MoO3 (Cm), gap: G0W0 | the Bethe-Salpeter equation (on r2SCAN's bands, from G0W0's gap) | calculated lowest dipole-allowed excitonic transition energy (using the G_0W_0 gap) 3.41 eV
LiSiC2 (I-4m2), gap: G0W0 | the Bethe-Salpeter equation (on r2SCAN's bands, from G0W0's gap) | calculated lowest dipole-allowed excitonic transition energy (using the G_0W_0 gap) 2.96 eV
ZnRbCl3 (Cmcm), gap: G0W0 | the Bethe-Salpeter equation (on r2SCAN's bands, from G0W0's gap) | calculated lowest dipole-allowed excitonic transition energy (using the G_0W_0 gap) 6.28 eV
TaBi2YBa4O12 (Cm) | the Bethe-Salpeter equation (on r2SCAN's bands, from G0W0's gap) | calculated lowest dipole-allowed excitonic transition energy (using the G_0W_0 gap) 2.39 eV